{"formula": "O-Ru(EtCp)* on amorphous TiO2 (4.1 OH nm⁻²) formed from Ru(EtCp)2 and O-H* by EtCpH elimination", "case": "reaction Ru(EtCp)* + H2 → RuH(EtCp)* + H* (with that H on an atom that held the fragment), surface cell area 1.46 nm²", "xc": "rev-vdW-DF2//r2SCAN+rVV10", "remark": "not checked against measurements; includes a rearrangement of the surface; one patch of a glass that a learned potential made; the adsorbed molecule has a nearly broken bond", "activation barrier from the adsorbed state [eV]": 0.60}
{"formula": "monoclinic ZrO2", "sg": "P2_1/c, no. 14", "case": "copper incorporated on the zirconium sublattice (Cu_Zr), charge +2, spin 3/2, about C1 symmetry, nucleus: O with 2 Zr at 2.08 to 2.11 Å and 1 O at 2.28 Å, 2.73 Å from the atom with the most spin", "xc": "DD-PBE0 on HSE06 geometries", "remark": "a lower, rearranged state exists; the ground state is unsure", "¹⁷O isotropic hyperfine coupling constant [MHz]": -14.3, "¹⁷O dipolar hyperfine coupling T (A∥ = a_iso + 2T) [MHz]": -36.7, "¹⁷O quadrupole coupling constant [MHz]": -11.6, "net spin within the atom's Voronoi cell [electrons]": 0.715}
{"formula": "amorphous InGaO_x (In/Ga = 3/1)", "case": "O atom (neighbours Ga at 1.84 Å (which has 4 O), In at 2.08 Å (5 O), In at 2.13 Å (5 O); 2.16 Å from the defect) at an O vacancy (charge +2; the missing O was bonded to 4 In; nearest metals In at 2.3 Å, In at 2.3 Å, In at 2.5 Å, In at 3.0 Å and In at 3.2 Å)", "xc": "r2SCAN with half a core hole", "remark": "such values missed their lab check; a learned potential made the glass; includes a lasting rearrangement of the glass", "change in oxygen K-edge X-ray absorption onset energy from that of the same atom without the defect [eV]": -0.32, "O K-edge XAS spectral centroid relative to that of the same atom in the absence of the defect [eV]": -0.43}
{"formula": "pre-reaction complex of the gas-phase ligand exchange RhCl(CO)2 + Zn(C2H5)2 → Rh(C2H5)(CO)2 + Zn(C2H5)Cl", "case": "in the singlet electronic state", "xc": "ωB97X-D3(BJ)", "entropy relative to the separated reactants at 298 K and 1 bar [J/(mol K)]": -191.6, "length of the extra rhodium-carbon bond connecting the two reaction partners [Å]": 2.43, "Mayer bond order (MBO) of the additional Rh–C bond linking the reactants": 0.22, "d(Rh–H) of the shorter extra bond linking the two reactants [Å]": 2.04, "Mayer bond order of the shorter additional Rh-H bond between the two reactants": 0.16, "rhodium–hydrogen interatomic distance (longer additional reactant–reactant bond) [Å]": 2.05}